{"formula": "additional F atom in a-W₂C", "case": "single cell, highest saddle point on the lowest-barrier percolation path, W neighbors at 2.05, 2.05 and 2.06 Å", "xc": "r2SCAN meta-GGA", "remark": "a learned potential made the glass; no mode is imaginary here, as the unstable one also moves the host", "vibrational frequency of F in the fixed host (lowest of three modes) [cm⁻¹]": 178, "vibrational frequency of F in the fixed host (middle of three modes) [cm⁻¹]": 444, "vibrational frequency of F in the fixed host (highest of three modes) [cm⁻¹]": 620}
{"formula": "F at a subsurface interstitial site of Ti(0001)", "case": "energetically most favourable site 2.15–4.3 Å into the slab, at 1.9 F atoms per square nanometre", "xc": "rev-vdW-DF2", "remark": "magnetic, but relaxed without spin", "vibrational frequency of F in the fixed host (lowest of three modes) [cm⁻¹]": 309, "vibrational frequency of F in the fixed host (middle of three modes) [cm⁻¹]": 314, "vibrational frequency of F in the fixed host (highest of three modes) [cm⁻¹]": 346}
{"formula": "the transition state for diffusion of F into the Cu(100) surface", "case": "the most weakly bound atom of an adsorbed layer of 5.1 F atoms/nm² (3 per cell), with the others left on the surface, between its most stable site on the surface and that 2.15 to 4.3 Å deep", "xc": "rev-vdW-DF2", "remark": "the saddle leads to a state with another adatom moved", "vibrational frequency of F in the fixed host (lower of two modes across the path) [cm⁻¹]": 263, "vibrational frequency of F in the fixed host (higher of two modes across the path) [cm⁻¹]": 374}
{"formula": "Si-terminated C49-TiSi₂(021) slab with F in a subsurface interstitial position", "case": "axes a < c < b, 1.2 F atoms/nm², most stable site up to 2.37 Å deep", "xc": "rev-vdW-DF2", "remark": "the real surface would probably be partly covered by its own adatoms; a host atom moved far off its site; metastable, as a structure with a displaced host atom lies lower", "vibrational frequency of F in the fixed host (lowest of three modes) [cm⁻¹]": 197, "vibrational frequency of F in the fixed host (middle of three modes) [cm⁻¹]": 271, "vibrational frequency of F in the fixed host (highest of three modes) [cm⁻¹]": 326}